Calculated properties

GGA-PBEsol gives tetragonal MnPd₈ [I4/mmm, #139] ((110) in-plane biaxial strain of -0.5%) a magnetization M of 0.57 μ_B/atom.